Computed values

PBEsol run on yttrium zirconium nitride YZr₃N₄ in Pm-3m, neutral Cᵢ, 32 atoms per supercell, pure elements as reference (remark: doubtful) finished: E_form = 4.29 eV
HSE06 run on Mo-Ni compound MoNi₃ in P6₃/mmc, neutral Mo_{Ni}, in the nickel-rich limit, using a cell of 24 atoms (remark: doubtful: it includes the strain energy of another functional's geometry) finished: E_form = -0.73 eV